DFT (PBE) gives AcMgTl (P63mc) a net magnetic moment μ of 0.0 Bohr magnetons per atom.
r2SCAN meta-GGA gives Zr3Ni2Be4 (C2/m) a net magnetic moment μ of 0.0 Bohr magnetons per atom.
DFT (PBE) gives cubic EuBaO2 (Fd-3m) a net magnetic moment μ of 1.7 Bohr magnetons per atom.
r²SCAN+rVV10 gives trigonal LuOCl (P-3m1) a net magnetic moment μ of 0.0 Bohr magnetons per atom.
r²SCAN+rVV10 gives orthorhombic BiOI (Cmcm) a net magnetic moment μ of 0.0 Bohr magnetons per atom.
r2SCAN meta-GGA predicts that hexagonal PbZrLi (P6_3/mmc) has a net magnetic moment μ of 0.0 Bohr magnetons per atom.
r2SCAN meta-GGA gives orthorhombic SrKCl3 (Pnma) a net magnetic moment μ of 0.0 Bohr magnetons per atom.
r²SCAN+rVV10 predicts that cubic TlNaRb2F6 (Fm-3m) has a net magnetic moment μ of 0.0 Bohr magnetons per atom.
r2SCAN meta-GGA gives hexagonal Co2As (P-62m) (remark: the magnetic order is undecided) a net magnetic moment μ of 0.6 Bohr magnetons per atom.
r2SCAN meta-GGA gives PbTiF6 (R-3m) a net magnetic moment μ of 0.0 Bohr magnetons per atom.
r²SCAN+U predicts that Ag4Mn3O8 (P4132) (remark: the magnetic order is undecided) has a net magnetic moment μ of 0.6 Bohr magnetons per atom.
r²SCAN+rVV10 gives monoclinic LiAlC2N4 (C2/c) a net magnetic moment μ of 0.0 Bohr magnetons per atom.
r²SCAN+rVV10 predicts that K2MoBr5 (P4/mmm) has a net magnetic moment μ of 0.0 Bohr magnetons per atom.
r2SCAN meta-GGA predicts that Ca2Mn5Sn3 (I4/mmm) (remark: the magnetic order is undecided) has a net magnetic moment μ of 0.0 Bohr magnetons per atom.
r²SCAN+rVV10 predicts that Na5Ag2Cl7 (R-3m) has a net magnetic moment μ of 0.0 Bohr magnetons per atom.
HSE06 hybrid DFT gives orthorhombic TaLuO4 (Cmc2_1) a net magnetic moment μ of 0.0 Bohr magnetons per atom.